Simulation summary

## reaction RhF5* → RhF4* + F* on Si-terminated MnP-type RhSi(011) (axes b < a < c) precovered with 7.6 F per nm², 1.58 nm² cell
harmonic transition-state theory on optB88-vdW//rev-vdW-DF2 results
remark: the same calculation in rev-vdW-DF2 missed its lab check on clean surfaces' barriers; the surface itself rearranges; the layer rearranges into a higher form than its reference, and a lower one may exist; an adsorbed state may be short-lived; the search may have missed a lower arrangement of the layer
log10 of the forward rate constant in s⁻¹ (200 °C): 11.9
log10 of the forward rate constant in s⁻¹ (300 °C): 12.0
log10 of the forward rate constant in s⁻¹ (400 °C): 12.2

## amorphous In-Ga-Zn oxide (In:Ga:Zn = 2:3:1), O atom (of a hydroxyl; neighbours In at 2.23 Å (which has 4 O), In at 2.28 Å (6 O), In at 2.40 Å (6 O); H at 0.978 Å; 0.98 Å from the defect) at an O vacancy holding two H (charge +2; as one H on metal and a hydroxyl; the missing O was bonded to 2 In and 1 Ga; nearest metals Ga at 1.8 Å, In at 2.1 Å, In at 2.5 Å, Ga at 2.9 Å and Zn at 3.1 Å)
LAK on r2SCAN geometries results
remark: such values missed their lab check; a learned potential made the glass
quadrupole coupling C_Q of ¹⁷O: -5.19 MHz
field-gradient asymmetry η: 0.37